* RbPuBr3 [Pnma]: r2SCAN+U average atomic basin volume of rubidium from Bader analysis 29.0 Å³, average atomic basin volume of plutonium from Bader analysis 25.6 Å³, average atomic basin volume of bromine from Bader analysis 40.5 Å³
* NHS₇ [#62]: HSE06 calculated Eg^dir 3.62 eV, calculated energy gap including spin-orbit interaction 3.62 eV
* TiRuIrIn [#216]: r2SCAN volume-normalized absorption cross section of a small nanosphere in water (400–700 nm) 6.6 μm²/μm³, volume-normalized absorption cross section of a small nanosphere in water (700–1350 nm) 1.9 μm²/μm³
* HfTiN [#156]: r2SCAN real part of the dielectric function at 633 nm 3.5, imaginary part of the relative permittivity at 633 nm 17
* BaSrMgWO₆ [#216]: r2SCAN shifted to the HSE06 gap direct optical absorption onset E_onset at 10 μm⁻¹ 4.97 eV, absorption coefficient at 589 nm from direct transitions 0.00 per μm, ideal PCE at 0.5 μm absorber thickness (direct transitions only) 0.0 %
* TlBiVI₆ [#149]: r2SCAN+U+rVV10 maximum spin moment within an atomic sphere 2.69 Bohr magnetons
* Ba₂IrNSe [#123]: r2SCAN+rVV10 magnitude of the N quadrupole coupling constant 2.26 MHz, highest-frequency N NQR line 1.69 MHz, zz component of the Se electric-field-gradient tensor in its principal axis system -9.56 ×10²¹ V/m², selenium electric field gradient (EFG) asymmetry parameter 0.00
* Y2Au12Si7 [P-3]: r2SCAN zz component of the Y electric-field-gradient tensor in its principal axis system -2.62 ×10²¹ V/m², yttrium electric field gradient (EFG) asymmetry parameter 0.00
* Sr2LaGe6 [P6/mmm]: r2SCAN n(La 5d) per atom summed over filled states 2.1, lanthanum 5d band centre (filled states only, Fermi level at zero) -2.30 eV, n(La 4f) per atom summed over filled states 0.2, lanthanum 4f band centre (filled states only, Fermi level at zero) -1.36 eV, n(Ge 4s) per atom summed over filled states 1.5, germanium 4s band centre (filled states only, Fermi level at zero) -8.51 eV
* Nb2Ni2GeSi [Pmc21]: r2SCAN reflectivity (450 nm) 50 %, reflectivity (550 nm) 52 %, reflectivity (633 nm) 51 %, reflectivity (650 nm) 51 %
* BaAuZn₂Ge [#107]: r2SCAN (remark: metallic, and in good metals electrons carry most of the heat) κel at 300 K from the Wiedemann–Franz relation 31 W/m-K, B/G 2.09, longitudinal wave velocity 3.60 km/s, transverse sound velocity 1.95 km/s, average sound speed v_avg 2.17 km/s, Debye temperature 231 K, minimum lattice thermal conductivity 0.53 W/m-K
* ZrTaCr [#74]: r2SCAN+SOC magneto-crystalline anisotropy energy density K_MCA 5.68 MJ/m³, magnetocrystalline anisotropy (MCA) 2.0 meV per magnetic atom
* Na2In2B2P4O16(OH)2 [P21/c]: r2SCAN n(In 5s) per atom summed over filled states 0.5, band center ε_5s − E_VBM of occupied In states -5.96 eV, n(In 5p) per atom summed over filled states 0.7, band center ε_5p − E_VBM of occupied In states -4.31 eV, n(H 1s) per atom summed over filled states 0.3, band center ε_1s − E_VBM of occupied H states -6.23 eV
* Ba₂GaSn₂ [#12]: r2SCAN elastic tensor component C46 -1.1 GPa
* CaPu₄O₁₂ [#12]: r2SCAN+U avg. Bader charge (Ca) 1.62 e, avg. Bader charge (Pu) 2.68 e, avg. Bader charge (O) -1.03 e
* SbCl3F2 [I-4]: r2SCAN+rVV10 elastic tensor component C11 19.3 GPa, elastic tensor component C12 10.0 GPa, elastic tensor component C13 3.0 GPa, elastic tensor component C33 29.2 GPa, elastic tensor component C44 3.8 GPa, elastic tensor component C66 6.8 GPa